Computed values

Task: estimate the DFT-r2SCAN result for β-Y2Si2O7 in C2/m, #12.
Answer: average distance from Y to its 6 nearest neighbors 2.272 Å